{"formula": "CsNaCuP", "sg": "P21/m", "xc": "DFT (LDA)", "formation energy per atom [eV/atom]": -0.34}
{"formula": "PdZrMoSe6", "sg": "No. 8", "xc": "DFT (r2SCAN)", "remark": "doubtful: it includes the strain energy of another functional's geometry", "formation energy per atom [eV/atom]": -0.75}
{"formula": "MoSi7C8", "sg": "No. 156", "xc": "AM05", "remark": "doubtful: it includes the strain energy of another functional's geometry", "formation energy per atom [eV/atom]": -0.12}
{"formula": "CdHg4Se4Te", "sg": "I-4m2", "xc": "r2SCAN+D4", "remark": "doubtful: it includes the strain energy of another functional's geometry", "formation energy per atom [eV/atom]": -0.31}